Relaxed structures from a DFT study of Mn on B's site at the B core of the 30° Shockley partial in BP (F-43m)

They can include metastable forms and reference structures, such as a clean host or a free molecule. Learned potentials proposed many of the starting structures, and made any amorphous part.

The defect in the perfect supercell (B287MnP288, charge +2, net moment 2 μB), relaxed in r2SCAN:
576
Lattice="16.6672 -15.714 0 16.6672 15.714 0 0 0 12.8304" pbc="T T T"
P 16.669 -13.747 0.001
B 18.521 -13.095 0
P 12.964 -11.125 0.001
P 18.516 -11.132 0
B 14.817 -10.474 0
B 20.369 -10.48 0
P 9.26 -8.509 0
P 14.814 -8.51 0
P 20.361 -8.517 0.001
B 11.111 -7.856 0
B 16.666 -7.856 0
B 22.216 -7.863 0.003
P 11.111 -5.892 0
P 16.662 -5.893 0
P 22.185 -5.897 0.011
B 7.409 -5.238 0
B 12.962 -5.239 0
B 18.513 -5.237 0.001
B 24.039 -5.229 0.03
P 7.409 -3.274 0
P 12.963 -3.275 0
P 18.514 -3.273 0
P 24.06 -3.261 0
P 29.64 -3.261 0.011
B 3.707 -2.619 0
B 9.26 -2.621 -0.001
B 14.814 -2.621 0
B 20.365 -2.616 0.001
B 25.904 -2.577 0.037
P 3.705 -0.656 0
P 9.26 -0.658 0
P 14.815 -0.657 0
P 20.367 -0.652 0
P 25.917 -0.61 0.016
P 31.489 -0.647 0.003
B 0.006 0.003 0.001
B 5.557 -0.003 0
B 11.111 -0.004 -0.001
B 16.666 -0.001 0
B 22.218 0.005 0.001
B 27.781 0.012 0.005
P 5.554 1.96 0
P 11.112 1.959 0
P 16.668 1.962 0
P 22.22 1.969 0
P 27.78 1.978 0.002
B 7.407 2.611 0
B 12.965 2.611 0
B 18.518 2.619 0
B 24.071 2.626 0.002
B 29.634 2.625 0.001
P 7.403 4.574 0.001
P 12.969 4.573 0.001
P 18.52 4.583 0
P 24.073 4.59 0
B 9.258 5.226 0.001
B 14.818 5.233 0
B 20.371 5.239 0
B 25.926 5.241 0
P 9.253 7.188 0.009
P 14.824 7.196 0.001
P 20.373 7.203 0
B 11.121 7.804 0.013
B 16.673 7.856 0.001
B 22.224 7.858 0
P 16.678 9.819 0.002
P 22.225 9.822 0
B 13.015 10.485 0.013
B 18.526 10.477 0
P 18.523 12.441 0
B 14.825 13.101 0.003
P 11.223 9.742 0.173
B 15.743 -13.093 1.604
P 15.741 -11.129 1.604
P 21.294 -11.134 1.604
B 12.038 -10.473 1.605
B 17.592 -10.476 1.604
P 12.037 -8.509 1.604
P 17.589 -8.513 1.604
P 23.143 -8.518 1.606
B 8.334 -7.856 1.604
B 13.889 -7.856 1.604
B 19.441 -7.858 1.605
P 8.334 -5.892 1.603
P 13.887 -5.892 1.604
P 19.432 -5.894 1.606
P 24.993 -5.902 1.611
B 10.186 -5.239 1.603
B 15.739 -5.238 1.604
B 21.279 -5.234 1.615
B 26.841 -5.228 1.641
P 4.632 -3.274 1.604
P 10.186 -3.275 1.603
P 15.739 -3.274 1.603
P 21.288 -3.27 1.606
P 26.859 -3.261 1.614
B 6.483 -2.62 1.603
B 12.037 -2.621 1.603
B 17.59 -2.618 1.604
B 23.14 -2.613 1.608
B 28.709 -2.611 1.609
P 0.93 -0.653 1.605
P 6.482 -0.657 1.604
P 12.037 -0.658 1.603
P 17.591 -0.655 1.604
P 23.143 -0.646 1.606
P 28.708 -0.645 1.608
B 2.781 0 1.604
B 8.334 -0.005 1.603
B 13.889 -0.004 1.603
B 19.442 0.002 1.604
B 24.99 0.02 1.618
B 30.56 0.005 1.605
P 2.778 1.964 1.604
P 8.333 1.959 1.604
P 13.891 1.959 1.604
P 19.444 1.965 1.604
P 24.997 1.981 1.608
P 30.558 1.969 1.605
B 4.63 2.616 1.604
B 10.185 2.61 1.604
B 15.742 2.616 1.604
B 21.295 2.622 1.604
B 26.852 2.626 1.607
P 10.186 4.573 1.606
P 15.745 4.579 1.604
P 21.297 4.585 1.604
P 26.853 4.59 1.605
B 6.479 5.233 1.604
B 12.042 5.214 1.609
B 17.595 5.237 1.604
B 23.148 5.241 1.604
P 12.054 7.171 1.625
P 17.598 7.2 1.604
P 23.149 7.205 1.604
B 8.329 7.851 1.607
B 13.898 7.851 1.606
B 19.448 7.857 1.604
P 13.923 9.816 1.626
P 19.45 9.821 1.604
B 15.764 10.48 1.609
B 21.3 10.477 1.604
P 15.75 12.444 1.608
B 17.6 13.098 1.605
P 16.668 -13.748 3.208
B 18.52 -13.095 3.208
P 12.963 -11.127 3.208
P 18.518 -11.132 3.208
B 14.815 -10.475 3.208
B 20.369 -10.478 3.207
P 9.26 -8.509 3.208
P 14.813 -8.511 3.208
P 20.366 -8.514 3.208
B 11.111 -7.856 3.208
B 16.665 -7.857 3.208
B 22.218 -7.859 3.208
P 11.111 -5.892 3.207
P 16.662 -5.893 3.208
P 22.215 -5.895 3.209
B 7.409 -5.238 3.207
B 12.962 -5.238 3.207
B 18.512 -5.237 3.21
B 24.067 -5.237 3.21
P 7.409 -3.275 3.207
P 12.962 -3.275 3.207
P 18.514 -3.273 3.208
P 24.072 -3.272 3.207
P 29.636 -3.269 3.212
B 3.708 -2.618 3.208
B 9.26 -2.621 3.207
B 14.814 -2.621 3.207
B 20.366 -2.616 3.209
B 25.923 -2.611 3.212
P 3.706 -0.655 3.208
P 9.26 -0.658 3.207
P 14.815 -0.658 3.207
P 20.367 -0.652 3.208
P 31.486 -0.651 3.209
P 25.925 -0.645 3.211
B 0.003 0.002 3.208
B 5.557 -0.002 3.207
B 11.112 -0.005 3.207
B 16.666 -0.001 3.207
B 22.218 0.004 3.21
B 27.778 0.006 3.21
P 5.556 1.962 3.208
P 11.112 1.958 3.208
P 16.668 1.962 3.207
P 22.22 1.969 3.209
P 27.779 1.971 3.209
B 7.408 2.615 3.207
B 12.965 2.609 3.209
B 18.518 2.619 3.207
B 24.07 2.627 3.211
B 29.631 2.622 3.208
P 7.406 4.578 3.208
P 12.97 4.571 3.212
P 18.521 4.583 3.207
P 24.074 4.59 3.209
B 9.259 5.231 3.208
B 14.818 5.232 3.209
B 20.371 5.239 3.208
B 25.926 5.241 3.208
P 9.258 7.195 3.21
P 14.824 7.196 3.212
P 20.374 7.203 3.207
B 11.11 7.85 3.21
B 16.673 7.856 3.209
B 22.224 7.859 3.207
P 11.12 9.815 3.232
P 16.68 9.82 3.213
P 22.226 9.822 3.207
B 12.969 10.48 3.211
B 18.528 10.478 3.209
P 18.524 12.441 3.209
B 14.82 13.098 3.209
B 15.742 -13.093 4.811
P 15.741 -11.13 4.811
P 21.295 -11.133 4.811
B 12.037 -10.474 4.811
B 17.592 -10.476 4.811
P 12.037 -8.51 4.811
P 17.59 -8.512 4.811
P 23.145 -8.516 4.81
B 8.334 -7.855 4.811
B 13.888 -7.856 4.811
B 19.442 -7.857 4.811
P 8.334 -5.892 4.811
P 13.887 -5.893 4.811
P 19.439 -5.894 4.811
P 24.996 -5.896 4.81
B 10.186 -5.239 4.811
B 15.737 -5.238 4.811
B 21.29 -5.236 4.81
B 26.844 -5.232 4.812
P 4.633 -3.274 4.811
P 10.186 -3.275 4.811
P 15.738 -3.275 4.811
P 21.293 -3.272 4.811
P 26.854 -3.268 4.812
B 6.484 -2.62 4.811
B 12.037 -2.622 4.811
B 17.589 -2.618 4.811
B 23.145 -2.616 4.811
B 28.706 -2.615 4.812
P 0.929 -0.653 4.811
P 6.483 -0.657 4.811
P 12.038 -0.658 4.811
P 17.591 -0.655 4.811
P 23.146 -0.651 4.811
P 28.706 -0.649 4.812
B 2.78 0 4.811
B 8.334 -0.003 4.811
B 13.889 -0.006 4.811
B 19.441 0.002 4.811
B 24.997 0.007 4.812
B 30.558 0.003 4.812
P 2.778 1.964 4.811
P 8.334 1.96 4.811
P 13.892 1.957 4.811
P 19.444 1.966 4.811
P 24.999 1.972 4.812
P 30.558 1.968 4.812
B 4.63 2.617 4.811
B 10.185 2.613 4.811
B 15.742 2.615 4.811
B 21.294 2.622 4.811
B 26.852 2.623 4.812
P 10.186 4.576 4.811
P 15.746 4.578 4.811
P 21.297 4.586 4.811
P 26.852 4.588 4.811
B 6.48 5.235 4.811
B 12.038 5.229 4.811
B 17.596 5.236 4.811
B 23.147 5.243 4.811
P 12.043 7.193 4.811
P 17.599 7.2 4.811
P 23.149 7.206 4.811
B 8.33 7.854 4.811
B 13.892 7.855 4.811
B 19.449 7.857 4.811
P 13.899 9.819 4.812
P 19.452 9.821 4.811
B 15.749 10.478 4.812
B 21.302 10.477 4.811
P 15.747 12.443 4.812
B 17.598 13.097 4.812
P 16.668 -13.748 6.415
B 18.52 -13.095 6.415
P 12.963 -11.127 6.415
P 18.517 -11.132 6.414
B 14.815 -10.475 6.415
B 20.369 -10.478 6.414
P 9.26 -8.509 6.415
P 14.813 -8.511 6.415
P 20.366 -8.514 6.413
B 11.111 -7.856 6.415
B 16.665 -7.857 6.414
B 22.218 -7.859 6.413
P 11.111 -5.892 6.415
P 16.661 -5.893 6.414
P 22.214 -5.895 6.412
B 7.409 -5.238 6.415
B 12.962 -5.238 6.415
B 18.511 -5.237 6.412
B 24.067 -5.237 6.41
P 7.409 -3.275 6.415
P 12.962 -3.275 6.415
P 18.514 -3.273 6.414
P 24.072 -3.272 6.415
P 29.636 -3.269 6.413
B 3.707 -2.618 6.415
B 9.26 -2.621 6.415
B 14.814 -2.621 6.415
B 20.365 -2.616 6.412
B 25.923 -2.612 6.413
P 3.706 -0.655 6.415
P 9.26 -0.658 6.414
P 14.815 -0.658 6.415
P 20.367 -0.652 6.414
P 31.486 -0.651 6.415
P 25.925 -0.645 6.413
B 0.003 0.002 6.415
B 5.557 -0.002 6.415
B 11.112 -0.005 6.414
B 16.666 -0.001 6.415
B 22.218 0.004 6.413
B 27.778 0.006 6.414
P 5.556 1.961 6.414
P 11.112 1.958 6.414
P 16.668 1.962 6.415
P 22.22 1.969 6.414
P 27.779 1.97 6.415
B 7.408 2.615 6.414
B 12.965 2.608 6.413
B 18.518 2.619 6.415
B 24.071 2.627 6.412
B 29.631 2.622 6.415
P 7.406 4.578 6.413
P 12.969 4.57 6.41
P 18.521 4.583 6.415
P 24.074 4.59 6.414
B 9.259 5.231 6.413
B 14.818 5.232 6.414
B 20.371 5.239 6.415
B 25.926 5.241 6.415
P 9.257 7.194 6.411
P 14.824 7.196 6.412
P 20.374 7.203 6.415
B 11.11 7.849 6.412
B 16.673 7.856 6.414
B 22.224 7.859 6.415
P 11.12 9.814 6.392
P 16.68 9.82 6.411
P 22.226 9.822 6.415
B 12.968 10.479 6.413
B 18.528 10.477 6.414
P 18.524 12.441 6.415
B 14.82 13.098 6.415
B 15.743 -13.093 8.018
P 15.741 -11.129 8.018
P 21.294 -11.134 8.017
B 12.038 -10.473 8.018
B 17.592 -10.476 8.018
P 12.037 -8.509 8.018
P 17.589 -8.513 8.018
P 23.142 -8.518 8.014
B 8.334 -7.856 8.019
B 13.889 -7.856 8.018
B 19.44 -7.858 8.016
P 8.334 -5.892 8.019
P 13.887 -5.892 8.018
P 19.431 -5.895 8.015
P 24.991 -5.903 8.008
B 10.186 -5.239 8.019
B 15.739 -5.238 8.018
B 21.278 -5.234 8.005
B 26.838 -5.231 7.983
P 4.632 -3.274 8.019
P 10.186 -3.275 8.019
P 15.739 -3.274 8.018
P 21.288 -3.27 8.016
P 26.858 -3.262 8.012
B 6.483 -2.62 8.019
B 12.037 -2.621 8.019
B 17.59 -2.619 8.018
B 23.14 -2.613 8.014
B 28.708 -2.612 8.016
P 0.93 -0.653 8.018
P 6.482 -0.657 8.018
P 12.037 -0.658 8.018
P 17.591 -0.655 8.018
P 23.143 -0.646 8.016
P 28.707 -0.646 8.016
B 2.781 0 8.018
B 8.334 -0.005 8.018
B 13.889 -0.004 8.018
B 19.442 0.001 8.018
B 24.99 0.019 8.006
B 30.56 0.004 8.018
P 2.778 1.964 8.018
P 8.333 1.958 8.017
P 13.891 1.959 8.018
P 19.444 1.965 8.019
P 24.997 1.98 8.015
P 30.558 1.969 8.018
B 4.63 2.616 8.018
B 10.185 2.61 8.018
B 15.742 2.616 8.018
B 21.295 2.622 8.018
B 26.852 2.625 8.017
P 10.186 4.572 8.015
P 15.745 4.579 8.018
P 21.297 4.585 8.019
P 26.853 4.59 8.018
B 6.479 5.232 8.017
B 12.042 5.213 8.013
B 17.595 5.237 8.018
B 23.148 5.241 8.018
P 12.053 7.17 7.996
P 17.598 7.2 8.018
P 23.149 7.205 8.019
B 8.328 7.85 8.013
B 13.897 7.85 8.017
B 19.448 7.857 8.019
P 13.919 9.816 7.999
P 19.45 9.821 8.019
B 15.762 10.479 8.015
B 21.3 10.477 8.019
P 15.749 12.443 8.016
B 17.599 13.097 8.018
P 11.214 9.736 9.453
P 16.669 -13.747 9.622
B 18.521 -13.096 9.622
P 12.964 -11.125 9.622
P 18.516 -11.132 9.622
B 14.817 -10.474 9.622
B 20.369 -10.48 9.621
P 9.26 -8.509 9.623
P 14.814 -8.51 9.622
P 20.361 -8.517 9.62
B 11.112 -7.856 9.623
B 16.666 -7.856 9.622
B 22.215 -7.863 9.617
P 11.111 -5.892 9.623
P 16.662 -5.893 9.622
P 22.183 -5.898 9.609
B 7.409 -5.238 9.623
B 12.962 -5.239 9.623
B 18.513 -5.237 9.621
B 24.035 -5.229 9.587
P 7.409 -3.274 9.622
P 12.963 -3.275 9.622
P 18.514 -3.273 9.622
P 24.059 -3.262 9.622
P 29.638 -3.263 9.614
B 3.707 -2.619 9.623
B 9.26 -2.621 9.622
B 14.814 -2.621 9.622
B 20.365 -2.616 9.621
B 25.904 -2.58 9.59
P 3.705 -0.656 9.622
P 9.26 -0.658 9.622
P 14.815 -0.657 9.622
P 20.367 -0.652 9.622
P 25.917 -0.612 9.61
P 31.488 -0.647 9.621
B 0.006 0.003 9.622
B 5.557 -0.003 9.622
B 11.111 -0.005 9.623
B 16.666 -0.001 9.622
B 22.218 0.005 9.621
B 27.781 0.011 9.619
P 5.554 1.96 9.622
P 11.112 1.959 9.622
P 16.668 1.962 9.623
P 22.22 1.969 9.622
P 27.78 1.978 9.621
B 7.407 2.611 9.621
B 12.965 2.61 9.622
B 18.518 2.619 9.622
B 24.071 2.625 9.621
B 29.634 2.625 9.622
P 7.403 4.573 9.62
P 12.969 4.573 9.621
P 18.52 4.583 9.623
P 24.074 4.59 9.623
B 9.257 5.224 9.619
B 14.818 5.233 9.622
B 20.371 5.239 9.623
B 25.926 5.24 9.623
P 9.252 7.186 9.611
P 14.823 7.196 9.621
P 20.373 7.203 9.623
B 11.12 7.8 9.608
B 16.673 7.856 9.622
B 22.224 7.858 9.623
P 16.677 9.819 9.621
P 22.225 9.822 9.623
B 13.009 10.483 9.614
B 18.526 10.477 9.623
P 18.523 12.441 9.623
B 14.824 13.1 9.621
B 15.747 -13.089 11.226
P 15.742 -11.126 11.226
P 21.287 -11.141 11.226
B 12.038 -10.474 11.227
B 17.594 -10.475 11.226
P 12.037 -8.509 11.226
P 17.589 -8.512 11.226
P 23.118 -8.542 11.225
B 8.334 -7.856 11.226
B 13.889 -7.856 11.226
B 19.443 -7.857 11.226
P 24.786 -5.974 11.22
P 8.334 -5.892 11.226
P 13.887 -5.892 11.226
P 19.433 -5.894 11.226
B 10.186 -5.239 11.226
B 15.739 -5.238 11.226
B 21.286 -5.235 11.225
Mn 26.843 -5.216 11.23
P 4.632 -3.274 11.226
P 10.186 -3.275 11.226
P 15.739 -3.274 11.226
P 21.288 -3.27 11.226
P 26.852 -3.026 11.231
B 6.483 -2.62 11.226
B 12.037 -2.621 11.226
B 17.59 -2.619 11.226
B 23.139 -2.612 11.226
B 28.747 -2.58 11.228
P 0.928 -0.654 11.227
P 6.482 -0.657 11.226
P 12.037 -0.658 11.226
P 17.591 -0.655 11.226
P 23.142 -0.646 11.227
P 28.722 -0.612 11.228
B 2.78 -0.002 11.226
B 8.334 -0.004 11.226
B 13.889 -0.004 11.226
B 19.442 0.001 11.226
B 24.993 0.012 11.227
B 30.575 0.018 11.227
P 2.776 1.962 11.226
P 8.333 1.96 11.226
P 13.891 1.959 11.226
P 19.444 1.966 11.226
P 24.997 1.978 11.227
P 30.562 1.979 11.227
B 4.628 2.611 11.226
B 10.186 2.613 11.226
B 15.742 2.616 11.226
B 21.295 2.622 11.226
B 26.852 2.623 11.227
P 10.186 4.577 11.226
P 15.745 4.579 11.226
P 21.297 4.586 11.227
P 26.853 4.59 11.227
B 6.473 5.215 11.226
B 12.041 5.224 11.226
B 17.595 5.237 11.226
B 23.148 5.241 11.227
P 12.053 7.186 11.226
P 17.598 7.201 11.227
P 23.149 7.205 11.226
B 8.315 7.803 11.225
B 13.898 7.85 11.227
B 19.448 7.857 11.226
P 13.907 9.812 11.227
P 19.45 9.821 11.226
B 15.754 10.476 11.227
B 21.3 10.476 11.226
P 15.745 12.441 11.227
B 17.597 13.096 11.227
